DFT results

According to LAK, CoNi (space group Pm-3m) has a DOS within ~0.2 eV of EF of 0.981 states/eV per atom, an avg. Fermi velocity vF of 4.063 10⁵ m/s, a spin polarisation of the electronic states near the Fermi level of -72.53 % and a maximum atom-resolved spin moment of 2.019 μB. In experiments on CoNi (Fm-3m), the ordered moment is 1.8 μB (for Co, neutron diffraction). According to HISS+SOC, InAs (space group P6̄m2, No. 187) has a DOS within ~0.2 eV of EF of 0.412 states/eV per atom.